DFT results

[DFT-LDA] C8H8Br4 (P21/c), under an applied pressure of 2 GPa: computed band gap = 3.06 eV
[r²SCAN] LiCaBi (P63/mmc): computed band gap = 0.59 eV